Computed values

Cd2NbS2 in R3m by r2SCAN+rVV10 => formation energy -0.79 eV/atom
HgGeF6 in R-3 by r²SCAN => formation energy -2.28 eV/atom
RuSn2 in I4/mcm by r²SCAN => formation energy -0.09 eV/atom
Mn2SeS in R-3m by r²SCAN => formation energy -0.98 eV/atom
LiPbCl3 in R3c by r2SCAN+rVV10 => formation energy -1.69 eV/atom
Sr3Hg6Cd5Te2 in R-3m by r2SCAN+rVV10 => formation energy -0.60 eV/atom
thallium fluoride in I4_1/amd by rev-vdW-DF2 => formation energy -1.77 eV/atom; vs measured: TlF (Pbcm): formation enthalpy -324.7 kJ/mol (298 K)
PbMgO3 in R-3 by HSE => formation energy -1.56 eV/atom
KTi3Bi5 in P6/mmm by r2SCAN+rVV10 => formation energy -0.34 eV/atom
orthorhombic potassium tetrafluoroborate by r2SCAN+rVV10 => formation energy -3.29 eV/atom; vs measured: formation enthalpy -1887 kJ/mol (single crystal, 298 K, reaction calorimetry)
BaSrNH in R3m by r2SCAN+rVV10 => formation energy -0.72 eV/atom
lithium niobite (LiNbO2) by r²SCAN => formation energy -2.61 eV/atom
LiPd in Fd-3m by r²SCAN => formation energy -0.36 eV/atom
BaCuZnH in P4/nmm by r²SCAN => formation energy -0.25 eV/atom
Na5SnSb in R3m by GGA-PBE => formation energy -0.24 eV/atom
Li2MnF5 in C2/m by r2SCAN+U => formation energy -2.97 eV/atom
niobium pentoxide in Cmm2, non-spin-polarized by r²SCAN => formation energy -2.87 eV/atom; vs measured: Nb2O5 (phase not stated): formation enthalpy -463.2 kcal/mol (298 K)
MgB8O6 in R-3m by r²SCAN => formation energy -1.65 eV/atom
Ti2TaRu in Fm-3m by GGA-PBE => formation energy -0.20 eV/atom
Sc6Rh4Sn in P-6m2 by r²SCAN => formation energy -0.65 eV/atom
LaRhGeSi in Cmcm by r²SCAN => formation energy -1.00 eV/atom
Zr2CuSi4 in Cmcm by r²SCAN => formation energy -0.60 eV/atom
NaBa4Al3N6 in Im-3m by r²SCAN => formation energy -0.57 eV/atom
Li2AuSn in F-43m by r²SCAN => formation energy -0.55 eV/atom